Calculated properties

| crystal | space group | method | median energy of the optical transitions [eV] |
|---|---|---|---|
| AgNCO | P21/m | HSE06+D3(BJ) | 6.679 |